Relaxed structures from a DFT study of the reaction Si-Si + H2S → Si-SH + H-Si of one molecule with one Si-Si bond in hydrogenated amorphous silicon carbide (SiC:H) with 42% H (modelled as Si40C44H60)

They can include metastable forms, forms that only their symmetry keeps from distorting, and reference structures, such as a clean host or a free molecule. Many lattices were held, and may come from another functional. Learned potentials proposed many of the starting structures, and made any amorphous part.

A cell of the film with the gas or its products, at a minimum along the reaction's path (44 C, 62 H, 1 S and 40 Si atoms), relaxed in r2SCAN+rVV10:
147
Lattice="11.3069 0.6532 0.2007 0.643 11.8084 0.0345 0.1989 0.0314 11.1319" pbc="T T T"
C 1.918 6.931 0.048
C 3.975 2.919 0.438
Si 8.923 5.336 0.381
H 11.131 6.198 0.53
H 3.078 10.472 0.493
H 3.566 1.926 0.634
C 10.339 12.267 0.569
Si 9.084 2.227 0.835
C 7.165 2.352 0.8
H 1.606 6.173 0.763
H 5.356 6.958 0.938
Si 1.497 8.588 0.906
Si 5.67 5.498 0.989
C 10.908 9.358 1.071
Si 6.582 0.653 1.254
C 10.344 6.154 1.292
H 1.554 4.446 1.47
H 5.647 10.4 1.603
C 7.419 5.219 1.676
H 5.239 0.77 1.833
C 8.284 8.329 1.833
Si 3.958 4.082 1.89
Si 10.143 7.904 2.035
Si 10.115 11.027 2.017
H 3.041 0.946 2.148
H 10.728 5.507 2.087
Si 7.481 3.421 2.332
C 2.194 4.534 2.35
C 8.274 11.5 2.542
C 9.283 2.896 2.567
C 2.204 8.579 2.629
H 5.131 9.105 2.634
C 5.705 10.03 2.636
H 10.061 3.654 2.66
Si 7.66 6.766 2.696
H 2.097 5.527 2.787
H 2.815 7.691 2.838
H 2.839 9.459 2.782
Si 7.574 9.802 2.979
H 1.835 3.807 3.088
H 5.256 7.219 3.104
C 3.432 1.024 3.166
H 0.556 6.335 3.242
H 9.393 2.17 3.373
Si 4.576 2.545 3.456
C 6.497 2.516 3.603
H 8.759 6.457 3.653
C 6.175 7.215 3.696
H 2.563 1.214 3.82
C 11.086 7.696 3.773
Si 0.782 8.653 3.817
C 10.965 10.793 3.765
Si 4.895 11.258 3.824
H 11.587 11.679 3.995
Si 7.116 0.79 4.071
H 6.287 8.207 4.125
H 4.902 5.206 4.428
H 7.843 4.946 4.553
H 3.89 10.485 4.616
C 8.141 9.725 4.896
H 0.778 3.867 4.964
H 2.966 5.404 4.997
C 6.192 11.915 4.966
Si 5.891 6.079 5.09
H 9.279 1.445 5.214
C 4.402 3.029 5.239
H 1.335 8.804 5.191
Si 9.711 10.798 5.228
Si 6.3 3.298 5.277
C 8.479 0.714 5.384
C 7.263 4.88 5.492
H 7.672 7.098 5.472
Si 10.592 7.234 5.63
Si 3.066 4.161 5.802
H 1.256 2.473 5.922
C 1.308 3.567 5.879
Si 8.553 8.19 5.863
Si 6.788 10.534 6.031
Si 4.863 1.419 6.09
H 9.343 3.479 6.06
H 2.606 0.628 6.283
H 11.798 7.756 6.329
H 5.715 9.54 6.252
S 4.883 7.215 6.559
C 6.481 2.134 6.68
Si 8.683 4.641 6.731
C 3.422 0.705 7.015
H 10.978 9.593 7.034
C 10.245 10.405 7.02
H 0.773 11.819 7.049
Si 7.772 0.898 7.136
C 10.123 5.872 7.054
H 4.308 6.146 7.141
H 3.427 4.603 7.171
H 10.923 2.576 7.312
H 4.256 11.5 7.401
Si 11.625 4.817 7.583
H 2.631 8.057 7.561
C 8.378 8.217 7.708
C 7.441 11.19 7.706
H 5.391 4.31 7.833
H 3.051 1.3 7.856
H 7.362 7.953 8.019
Si 11.058 11.742 8.048
Si 6.361 3.213 8.085
C 10.981 3.192 8.212
Si 8.764 9.922 8.165
H 11.508 8.475 8.252
C 7.997 4.072 8.382
H 6.51 6.345 8.373
H 3.212 10.625 8.54
H 0.445 2.063 8.636
Si 9.644 7.072 8.564
C 8.983 1.057 8.718
C 2.715 7.957 8.654
H 2.342 4.257 8.823
C 1.415 4.846 8.831
H 3.77 7.741 8.876
H 4.58 2.192 9.089
Si 9.368 2.981 9.094
C 11.199 7.957 9.174
Si 6.49 11.968 9.249
C 5.649 2.023 9.293
Si 7.27 5.54 9.343
Si 2.363 9.696 9.299
Si 1.579 6.652 9.383
H 5.157 11.325 9.372
C 11.882 10.872 9.456
H 0.849 4.456 9.7
H 5.004 4.963 9.931
C 9.155 9.844 10
C 8.62 6.594 10.151
H 0.918 0.845 10.314
Si 10.884 9.443 10.255
Si 9.197 11.708 10.338
C 5.966 4.794 10.44
H 3.607 3.366 10.722
Si 0.939 11.339 10.693
C 9.759 3.647 10.839
H 6.746 8.619 10.751
C 7.389 11.635 10.824
Si 5.919 2.941 10.862
H 10.856 3.761 10.864
Si 8.204 8.398 10.982
H 7.21 10.582 11.037
H 3.221 6.919 11.172
C 2.358 10.138 11.155

A cell of the film after the reaction (44 C, 62 H, 1 S and 40 Si atoms), relaxed in r2SCAN+rVV10:
147
Lattice="11.3069 0.6532 0.2007 0.643 11.8084 0.0345 0.1989 0.0314 11.1319" pbc="T T T"
C 3.957 2.929 0.418
Si 8.92 5.333 0.365
H 11.132 6.194 0.518
H 3.07 10.476 0.475
H 3.544 1.937 0.613
C 10.328 12.266 0.554
H 1.615 6.173 0.73
Si 9.073 2.225 0.817
C 7.152 2.352 0.782
H 5.354 6.957 0.922
Si 1.49 8.59 0.882
Si 5.667 5.497 0.969
C 10.901 9.357 1.052
Si 6.572 0.652 1.237
C 10.34 6.152 1.275
H 1.548 4.505 1.519
H 5.64 10.398 1.588
C 7.414 5.218 1.659
H 5.226 0.767 1.811
C 8.277 8.328 1.814
Si 3.959 4.085 1.875
Si 10.136 7.903 2.016
Si 10.104 11.026 2
H 3.033 0.943 2.134
H 10.717 5.506 2.075
Si 7.471 3.417 2.315
C 2.218 4.575 2.379
C 9.272 2.893 2.55
C 8.264 11.496 2.526
H 10.051 3.652 2.644
C 2.197 8.582 2.608
H 5.123 9.101 2.614
C 5.697 10.026 2.62
Si 7.655 6.766 2.679
H 2.158 5.57 2.82
H 2.812 7.694 2.806
H 2.83 9.463 2.758
Si 7.566 9.797 2.964
H 1.864 3.857 3.126
H 5.257 7.225 3.088
C 3.423 1.02 3.152
H 0.549 6.335 3.216
H 9.382 2.166 3.355
Si 4.568 2.543 3.44
C 6.489 2.505 3.585
H 8.758 6.455 3.63
C 6.171 7.217 3.688
C 10.956 10.79 3.749
H 2.554 1.212 3.806
C 11.08 7.693 3.752
Si 0.772 8.65 3.793
Si 4.887 11.255 3.808
H 11.576 11.678 3.979
Si 7.105 0.782 4.056
H 6.284 8.201 4.136
H 4.938 5.168 4.314
H 7.864 4.903 4.525
H 3.879 10.478 4.599
H 0.814 3.972 4.936
C 8.132 9.719 4.881
Si 5.901 6.029 5.039
C 6.181 11.905 4.956
H 3.01 5.422 5.125
H 9.269 1.44 5.195
C 4.399 3.025 5.221
H 1.331 8.798 5.168
Si 9.701 10.793 5.212
Si 6.297 3.283 5.259
C 8.471 0.709 5.367
H 7.711 7.073 5.442
C 7.278 4.857 5.461
Si 10.597 7.23 5.615
H 1.193 2.504 5.825
C 1.298 3.595 5.846
Si 8.555 8.185 5.846
Si 3.081 4.137 5.869
H 4.074 7.56 5.858
H 9.353 3.472 6.049
Si 6.774 10.522 6.023
Si 4.857 1.416 6.075
H 0.521 7.064 6.097
H 2.605 0.608 6.266
H 5.707 9.521 6.26
C 6.476 2.126 6.666
Si 8.686 4.634 6.714
S 4.939 6.939 6.686
C 3.409 0.724 7.005
C 10.113 5.871 7.041
H 10.972 9.591 7.018
C 10.239 10.403 7.003
H 0.766 11.815 7.03
Si 7.766 0.893 7.12
H 10.941 2.564 7.302
H 3.426 4.432 7.27
H 4.244 11.54 7.444
H 2.587 8.075 7.53
Si 11.619 4.819 7.562
C 8.371 8.216 7.69
C 7.435 11.186 7.692
H 3.022 1.358 7.81
H 5.4 4.312 7.816
H 7.354 7.958 8.001
Si 11.05 11.741 8.03
Si 6.357 3.209 8.068
Si 8.757 9.92 8.149
C 10.987 3.189 8.196
H 11.493 8.484 8.231
H 6.533 6.335 8.347
C 7.999 4.064 8.364
Si 9.637 7.071 8.545
H 3.196 10.638 8.521
H 0.451 2.073 8.63
C 2.7 7.971 8.619
C 8.977 1.055 8.701
C 1.386 4.854 8.821
H 3.756 7.746 8.814
H 2.296 4.241 8.853
H 4.569 2.193 9.066
Si 9.371 2.976 9.075
C 11.191 7.962 9.152
Si 6.483 11.966 9.234
C 5.637 2.02 9.276
Si 7.275 5.527 9.327
Si 2.353 9.705 9.279
Si 1.574 6.658 9.353
C 11.872 10.875 9.44
H 5.15 11.321 9.362
H 0.781 4.5 9.68
H 5.003 4.97 9.902
C 9.147 9.842 9.982
C 8.615 6.592 10.133
Si 10.875 9.444 10.237
H 0.904 0.849 10.301
Si 9.189 11.707 10.321
C 5.961 4.795 10.418
H 3.593 3.379 10.7
H 6.738 8.616 10.732
Si 0.928 11.342 10.677
Si 5.904 2.942 10.844
C 9.754 3.644 10.822
C 7.382 11.634 10.808
H 10.851 3.756 10.854
Si 8.196 8.396 10.964
H 7.203 10.581 11.021
H 3.221 6.935 11.136
C 2.35 10.142 11.136
C 2.116 6.971 11.15

A cell of the film after the reaction (44 C, 62 H, 1 S and 40 Si atoms), relaxed in r2SCAN+rVV10:
147
Lattice="10.943 0.0954 0.0464 0.0958 11.2304 -0.11 0.0471 -0.1086 11.5707" pbc="T T T"
H 4.593 2.111 0.023
H 0.67 7.456 -0.005
Si 9.488 3.08 0.116
C 7.73 3.9 0.147
Si 8.26 5.682 0.107
H 7.009 7.806 0.124
H 8.349 9.666 0.135
H 2.944 1.077 0.153
C 6.744 6.752 0.244
H 5.51 11.044 0.244
H 7.758 10.972 0.164
Si 3.881 4.354 0.381
Si 1.583 9.611 0.742
C 0.148 10.8 0.698
Si 2.96 6.917 0.832
C 1.297 7.769 0.83
H 2.625 3.853 1.017
H 10.47 5.95 1.173
C 4.414 8.059 1.163
H 10.167 10.503 1.167
H 0.371 0.405 1.447
C 6.822 1.766 1.542
H 5.882 1.203 1.605
C 9.45 5.825 1.554
Si 6.753 3.669 1.745
C 5.18 4.793 1.713
Si 5.701 6.704 1.75
H 0.793 7.453 1.744
H 0.174 2.71 1.887
C 10.02 2.853 1.898
H 2.844 5.971 1.979
H 2.985 11.172 2.002
H 9.21 6.75 2.07
C 2.555 10.186 2.225
H 7.423 1.359 2.372
H 9.635 1.962 2.405
H 4.665 4.505 2.638
H 9.96 8.462 2.614
Si 3.851 8.961 2.675
Si 9.427 4.411 2.777
H 7.568 7.613 2.996
H 1.873 10.34 3.071
C 7.652 4.175 3.347
H 4.619 1.053 3.397
C 6.628 7.171 3.372
H 3.148 7.837 3.395
C 10.27 8.203 3.633
H 0.404 8.32 3.661
H 9.263 0.198 3.762
H 10.148 7.132 3.796
H 10.361 4.69 3.907
C 4.973 9.645 3.945
H 11.021 10.951 3.929
H 7.655 3.283 4
H 4.543 5.598 4.014
H 2.167 1.397 4.104
H 5.216 2.742 4.301
H 7.497 0.43 4.431
Si 6.933 5.624 4.364
C 10.035 11.015 4.408
Si 5.071 0.187 4.511
Si 6.171 8.479 4.703
C 5.111 5.364 4.924
Si 9.525 9.305 4.913
H 2.554 3.665 5.08
C 6.745 0.607 5.205
H 9.175 5.733 5.194
H 2.463 8.999 5.326
Si 4.878 3.611 5.447
H 2.867 6.694 5.417
H 6.801 1.666 5.466
H 9.86 2.259 5.476
C 7.73 9.116 5.506
Si 3.866 9.479 5.493
Si 2.469 1.369 5.566
C 8.238 5.923 5.735
H 0.933 5.748 5.806
C 3.811 0.116 5.919
C 3.048 3.167 5.946
Si 10.117 0.891 6.006
H 1.292 10.777 6.038
H 0.184 4.189 6.137
Si 4.17 6.479 6.111
C 5.005 8.137 6.277
C 1.005 0.594 6.456
Si 7.381 10.73 6.526
C 0.744 5.012 6.596
Si 8.408 7.688 6.579
H 0.116 8.071 6.58
C 10.103 8.698 6.582
C 6.167 3.637 6.806
Si 7.854 4.511 7.008
H 9.754 2.878 7.09
H 6.399 2.631 7.162
Si 2.335 4.326 7.318
C 8.897 0.315 7.417
H 0.098 5.471 7.353
H 5.282 1.592 7.535
Si 4.485 0.376 7.602
C 3.742 5.552 7.683
C 9.063 3.249 7.845
C 5.98 10.38 7.858
H 1.316 7.131 7.996
Si 5.775 8.475 8.003
Si 9.933 10.044 7.975
H 2.767 9.45 8.057
Si 5.041 4.277 8.181
Si 1.321 0.646 8.294
C 7.497 7.655 8.254
H 9.711 3.875 8.462
H 0.46 1.789 8.656
Si 8.61 1.664 8.841
Si 7.649 5.84 8.806
C 3.163 0.865 8.913
H 10.042 7.751 8.937
C 1.651 7.339 9.017
C 0.468 10.453 8.995
C 2.06 3.688 9.076
Si 3.358 6.584 9.22
Si 8.829 8.57 9.226
Si 1.823 9.18 9.215
Si 3.645 2.705 9.338
H 1.131 3.166 9.277
C 6.166 4.908 9.501
C 4.828 7.767 9.506
Si 6.437 11.033 9.518
H 2.036 4.59 9.698
H 0.939 6.863 9.695
C 6.94 1.567 9.778
H 9.883 6.363 9.847
H 7.681 10.224 9.781
H 9.496 4.685 9.853
C 9.066 5.669 10.001
Si 6.422 3.294 10.439
Si 5.482 6.281 10.522
Si 3.38 0.057 10.624
C 9.431 1.44 10.61
Si 10.901 0.325 10.745
H 1.138 1.153 10.733
C 2.679 9.625 10.778
C 5.21 10.596 10.834
C 4.649 2.885 10.95
C 3.68 5.812 10.956
Si 4.423 8.884 11.001
H 10.578 3.894 11.178
S 9.225 8.554 11.321
Si 7.752 1.069 11.466

A cell of the film with the gas or its products, at a minimum along the reaction's path (44 C, 62 H, 1 S and 40 Si atoms), relaxed in r2SCAN+rVV10:
147
Lattice="11.2553 -0.079 0.1815 -0.0796 11.4437 -0.0946 0.1815 -0.0948 11.2771" pbc="T T T"
Si 0.407 6.792 0.033
C 0.827 2.994 0.082
H 6.087 7.769 0.095
Si 8.157 10.737 0.088
H 5.655 2.704 0.176
H 7.017 3.81 0.286
C 2.015 5.901 0.336
C 1.697 0.08 0.613
H 9.597 5.579 0.586
H 1.787 8.841 0.694
C 6.507 2.988 0.799
H 3.312 3.595 0.859
H 2.717 6.48 0.947
Si 1.958 4.187 0.989
H 4.354 10.007 1.013
Si 7.841 1.633 1.055
C 9.395 2.817 1.119
H 4.463 1.622 1.226
Si 8.838 7.957 1.166
Si 11.017 11.254 1.208
H 7.573 5.776 1.309
C 10.706 7.648 1.548
Si 11.027 2.041 1.58
C 8.028 9.63 1.644
H 6.118 3.389 1.742
H 9.048 3.685 1.696
H 6.971 9.371 1.806
H 11.213 8.552 1.892
C 7.847 6.584 1.998
Si 2.383 0.71 2.27
C 4.196 1.364 2.252
H 6.912 6.974 2.411
H 10.704 6.966 2.412
H 5.399 10.324 2.565
C 7.399 0.916 2.821
C 0.895 1.842 2.828
H 4.026 4.142 2.777
C 1.527 4.627 2.783
H 0.483 4.99 2.754
H 8.402 6.137 2.834
C 10.442 10.794 2.98
Si 8.492 10.862 3.023
Si 5.553 0.303 3.078
H 2.14 5.488 3.068
Si 4.297 2.843 3.433
H 8.546 3.369 3.536
H 9.709 8.123 3.819
H 2.121 10.048 3.8
C 2.024 11.139 3.776
Si 1.462 3.165 3.913
Si 0.379 0.498 3.999
Si 7.536 2.376 3.969
H 6.005 5.869 4.255
Si 10.16 9.444 4.323
C 5.862 3.095 4.367
H 6.957 8.18 4.617
C 3 2.436 4.711
C 8.629 10.361 4.826
C 5.026 0.304 4.904
H 9.837 4.675 4.915
Si 3.155 0.564 5.136
H 3.257 5.405 5.099
Si 5.705 4.766 5.205
H 5.208 10.765 5.204
H 0.882 8.621 5.404
Si 7.606 9.052 5.636
Si 5.859 1.781 5.737
C 7.809 1.839 5.748
Si 0.085 3.09 5.709
H 10.275 6.654 5.779
C 11.187 9.029 5.846
C 10.972 1.082 5.902
C 9.883 4.191 5.896
C 3.923 4.975 5.861
Si 9.122 0.446 6.02
H 0.175 10.019 6.223
Si 3.227 3.284 6.325
Si 8.282 3.509 6.548
H 4.398 8.328 6.542
H 10.152 4.975 6.612
C 6.796 4.791 6.736
H 3.976 5.714 6.665
H 6.274 10.957 6.652
Si 10.213 7.698 6.829
C 6.572 9.935 6.826
H 2.499 9.012 6.923
C 2.572 0.27 6.957
C 1.449 3.087 7.086
C 8.4 8.058 7.104
C 4.786 2.373 7.176
Si 1.024 1.23 7.269
H 2.785 7.21 7.495
Si 5.24 9.005 7.562
Si 7.296 6.497 7.704
C 8.807 11.308 7.66
H 8.78 3.113 7.866
H 0.172 6.097 7.855
Si 2.629 10.112 7.892
H 8.075 0.548 8.019
H 1.23 3.627 8.017
Si 5.737 3.771 8.027
Si 3.979 0.888 8.071
Si 7.9 9.77 8.085
H 9.733 0.167 8.35
H 2.364 5.783 8.368
C 10.964 6.956 8.402
C 4.403 10.498 8.414
C 2.711 6.819 8.516
H 10.507 9.727 8.48
C 5.923 7.534 8.623
H 8.406 4.497 8.678
H 6.708 3.125 8.913
C 8.195 5.504 9.029
C 0.507 0.853 9.066
H 3.036 2.68 9.209
H 3.688 4.313 9.248
C 4.701 4.726 9.255
Si 4.444 6.569 9.284
Si 1.187 7.709 9.251
H 10.875 1.389 9.431
C 1.598 9.564 9.394
Si 11.26 10.449 9.534
H 7.199 1.064 9.633
C 3.321 1.708 9.635
H 10.316 3.13 9.579
Si 9.669 6.348 9.687
S 8.178 1.968 9.803
H 9.139 1.04 9.89
H 7.547 5.393 9.913
C 7.181 9.96 9.914
Si 5.358 10.573 10.023
H 9.289 8.607 10.105
H 5.112 4.438 10.233
Si 7.009 8.119 10.167
H 4.132 1.943 10.331
Si 1.724 1.368 10.513
C 8.807 7.736 10.544
H 5.556 0.547 10.551
H 2.628 5.76 10.615
H 4.368 6.916 10.713
Si 10.639 3.546 10.97
C 10.5 5.37 11.043
H 4.472 8.598 11.147
Si 2.443 9.849 11.088
C 10.245 10.372 11.093
C 4.297 9.676 11.246
H 10.389 9.306 11.303

A cell of the film with the gas or its products, at a minimum along the reaction's path (44 C, 62 H, 1 S and 40 Si atoms), relaxed in r2SCAN+rVV10:
147
Lattice="11.2553 -0.079 0.1815 -0.0796 11.4437 -0.0946 0.1815 -0.0948 11.2771" pbc="T T T"
Si 0.402 6.81 0.038
Si 8.174 10.765 0.046
C 0.816 3.01 0.08
H 6.082 7.763 0.092
H 5.68 2.707 0.172
H 7.047 3.809 0.19
C 2.009 5.92 0.35
C 1.69 0.095 0.609
H 9.587 5.608 0.589
H 1.783 8.856 0.693
C 6.53 3.039 0.772
H 3.3 3.607 0.863
Si 1.948 4.201 0.991
H 2.705 6.493 0.972
H 4.35 10.028 1.007
Si 7.85 1.706 1.119
H 4.469 1.643 1.228
C 9.408 2.869 1.188
Si 8.83 7.988 1.16
Si 11.01 11.271 1.202
H 7.622 5.777 1.345
C 10.698 7.669 1.549
Si 11.031 2.057 1.589
C 8.021 9.668 1.622
H 6.143 3.51 1.685
H 9.102 3.739 1.782
H 6.961 9.412 1.775
H 11.209 8.567 1.901
C 7.832 6.628 2.005
Si 2.382 0.721 2.265
C 4.196 1.381 2.252
H 6.864 7.008 2.345
H 10.686 6.982 2.409
H 5.402 10.342 2.566
C 7.393 0.939 2.836
C 0.902 1.85 2.829
H 4.024 4.157 2.781
C 1.519 4.638 2.788
H 0.475 5.003 2.762
H 8.354 6.244 2.891
C 10.437 10.808 2.976
Si 8.489 10.877 3.012
Si 5.546 0.321 3.082
H 2.133 5.498 3.073
Si 4.292 2.858 3.436
H 8.533 3.392 3.568
H 9.701 8.136 3.816
H 2.124 10.057 3.8
C 2.023 11.147 3.771
Si 1.459 3.174 3.914
Si 0.378 0.506 3.996
Si 7.525 2.394 3.989
H 6.004 5.876 4.272
Si 10.151 9.457 4.319
C 5.853 3.106 4.378
H 6.961 8.174 4.597
C 2.996 2.448 4.715
C 8.614 10.37 4.815
C 5.019 0.316 4.906
H 9.845 4.689 4.913
Si 3.146 0.575 5.137
H 3.256 5.427 5.122
Si 5.698 4.774 5.22
H 5.198 10.775 5.202
H 0.873 8.638 5.399
Si 7.601 9.047 5.622
Si 5.844 1.79 5.748
Si 0.082 3.094 5.707
C 7.801 1.855 5.768
H 10.287 6.662 5.774
C 11.177 9.042 5.844
C 10.963 1.088 5.898
C 9.885 4.202 5.894
C 3.92 4.984 5.878
Si 9.116 0.449 6.014
H 0.162 10.031 6.223
Si 3.22 3.293 6.333
Si 8.274 3.537 6.529
H 4.378 8.315 6.547
H 10.154 4.984 6.612
H 6.262 10.942 6.637
C 6.797 4.793 6.746
H 3.979 5.713 6.691
Si 10.212 7.704 6.825
C 6.557 9.918 6.809
H 2.489 9.011 6.919
C 2.56 0.276 6.955
C 1.439 3.093 7.087
C 8.395 8.053 7.094
C 4.773 2.381 7.184
Si 1.01 1.236 7.273
H 2.779 7.173 7.498
Si 5.226 8.998 7.557
C 8.781 11.299 7.642
Si 7.292 6.502 7.707
H 8.823 3.192 7.857
H 0.168 6.101 7.854
Si 2.62 10.113 7.887
H 8.004 0.491 7.982
H 1.216 3.632 8.017
Si 5.756 3.751 8.049
Si 3.967 0.89 8.072
Si 7.886 9.758 8.071
H 9.66 0.183 8.379
H 2.359 5.762 8.402
C 10.962 6.962 8.4
C 4.396 10.499 8.404
C 2.709 6.8 8.527
H 10.498 9.736 8.472
C 5.917 7.535 8.621
H 8.377 4.505 8.72
H 8.425 2.327 8.801
H 6.739 3.064 8.89
C 8.183 5.522 9.046
C 0.491 0.86 9.064
H 3.025 2.684 9.197
C 4.755 4.725 9.293
Si 4.448 6.563 9.29
Si 1.187 7.712 9.251
H 10.825 1.34 9.446
H 3.761 4.276 9.368
C 1.594 9.567 9.389
Si 11.255 10.455 9.526
C 3.305 1.714 9.631
H 10.272 3.14 9.616
H 7.197 1.083 9.708
Si 9.669 6.362 9.69
H 7.54 5.437 9.936
C 7.173 9.955 9.904
S 8.396 1.622 9.97
Si 5.355 10.577 10.011
H 9.283 8.625 10.099
Si 7.003 8.121 10.166
H 4.113 1.949 10.331
H 5.231 4.491 10.257
H 5.557 0.557 10.524
Si 1.704 1.382 10.506
C 8.805 7.752 10.539
H 2.632 5.789 10.634
H 4.364 6.924 10.716
Si 10.617 3.565 10.997
C 10.495 5.391 11.051
H 4.467 8.614 11.149
Si 2.436 9.862 11.083
C 10.25 10.375 11.089
C 4.291 9.692 11.241
H 10.399 9.316 11.32

A cell of the film with the gas or its products, at a minimum along the reaction's path (44 C, 62 H, 1 S and 40 Si atoms), relaxed in r2SCAN+rVV10:
147
Lattice="11.2553 -0.079 0.1815 -0.0796 11.4437 -0.0946 0.1815 -0.0948 11.2771" pbc="T T T"
C 0.809 2.951 -0.006
Si 0.436 6.758 -0.032
H 6.076 7.667 0.036
H 8.463 0.504 0.149
C 2.029 5.854 0.285
H 9.607 5.568 0.449
C 1.719 0.049 0.532
H 1.675 8.825 0.61
H 6.97 4.562 0.663
H 3.275 3.544 0.839
Si 1.923 4.143 0.936
H 2.732 6.417 0.909
H 4.326 9.704 0.947
H 4.469 1.706 1.137
Si 8.89 7.942 1.149
Si 11.033 11.186 1.114
C 9.48 2.999 1.217
H 5.572 3.647 1.214
Si 7.718 2.346 1.255
C 6.618 3.878 1.446
Si 11.018 1.989 1.497
C 10.744 7.582 1.519
C 8.065 9.64 1.567
H 0.018 8.534 1.723
H 7.005 9.372 1.685
H 9.484 3.878 1.879
H 6.888 6.637 1.903
H 8.366 5.673 2.054
C 7.953 6.68 2.144
Si 2.392 0.703 2.184
C 4.193 1.423 2.159
H 6.64 4.426 2.383
H 10.712 6.863 2.353
H 5.464 10.413 2.372
C 7.406 1.045 2.674
C 0.888 1.805 2.745
C 1.472 4.592 2.725
H 0.421 4.934 2.699
H 3.981 4.18 2.798
Si 5.561 0.372 2.947
C 10.445 10.777 2.902
Si 8.51 10.931 2.911
H 2.067 5.466 3.009
H 8.037 6.962 3.198
Si 4.274 2.858 3.394
H 8.533 3.428 3.598
H 2.142 10.026 3.701
C 2.038 11.116 3.687
H 9.679 8.139 3.757
Si 0.384 0.465 3.929
Si 1.43 3.127 3.852
Si 7.525 2.409 3.976
H 5.978 5.839 4.213
C 5.837 3.075 4.343
Si 10.126 9.458 4.255
C 2.976 2.405 4.649
H 6.932 8.209 4.562
C 5.04 0.283 4.784
C 8.604 10.408 4.761
H 9.809 4.657 5.01
H 5.231 10.733 5.049
Si 3.163 0.531 5.056
H 3.259 5.397 5.094
Si 5.699 4.739 5.176
H 0.856 8.591 5.27
Si 7.596 9.076 5.576
Si 5.838 1.74 5.681
C 7.788 1.816 5.719
Si 0.086 3.04 5.679
H 10.243 6.628 5.724
C 3.922 4.934 5.84
C 11.18 9.015 5.752
C 10.967 1.032 5.856
Si 9.098 0.45 6.036
C 9.89 4.132 5.968
H 0.207 9.99 6.131
Si 3.216 3.237 6.273
H 4.424 8.256 6.49
Si 8.282 3.437 6.585
H 6.202 10.93 6.612
C 6.822 4.755 6.676
H 10.17 4.891 6.707
H 3.98 5.644 6.668
Si 10.213 7.696 6.754
H 2.522 8.938 6.83
C 6.553 9.923 6.776
C 2.586 0.21 6.884
C 1.454 3.03 7.04
C 8.405 8.08 7.041
C 4.753 2.322 7.104
Si 1.031 1.171 7.212
H 2.815 7.056 7.44
Si 5.25 8.944 7.516
Si 7.316 6.464 7.628
C 8.79 -0.026 7.827
H 0.167 6.082 7.764
Si 2.655 10.041 7.801
H 8.724 2.94 7.914
Si 5.79 3.668 7.933
Si 3.985 0.827 8.02
H 1.232 3.565 7.973
H 7.958 0.632 8.134
Si 7.867 9.796 8.052
C 10.987 6.952 8.32
H 10.51 9.729 8.344
H 2.37 5.663 8.364
C 4.405 10.432 8.377
H 9.613 0.259 8.472
C 2.74 6.697 8.474
H 6.853 2.882 8.561
H 8.484 4.468 8.589
C 5.933 7.461 8.562
C 8.25 5.475 8.929
C 0.506 0.798 9.008
H 3.068 2.645 9.137
Si 4.486 6.448 9.219
Si 1.225 7.653 9.173
C 4.908 4.629 9.268
C 1.63 9.5 9.287
H 10.846 1.292 9.389
Si 11.3 10.376 9.421
C 3.328 1.668 9.569
H 3.996 4.107 9.569
Si 9.704 6.329 9.605
H 10.074 2.957 9.669
H 7.613 5.335 9.815
C 7.17 9.858 9.872
Si 5.311 10.435 10.026
Si 7.001 8.022 10.112
H 9.283 8.527 10.055
H 5.556 4.565 10.156
H 4.144 1.867 10.272
Si 1.723 1.332 10.432
S 7.301 1.894 10.513
H 6.361 2.847 10.543
C 8.805 7.664 10.522
H 2.656 5.705 10.571
H 5.342 0.333 10.698
H 4.411 6.751 10.655
Si 10.607 3.527 10.929
C 10.539 5.351 10.933
H 4.318 8.357 11.017
Si 2.424 9.788 11.008
C 10.373 10.155 11.006
H 10.644 9.113 11.209
C 4.248 9.438 11.171
Si 8.495 10.391 11.174
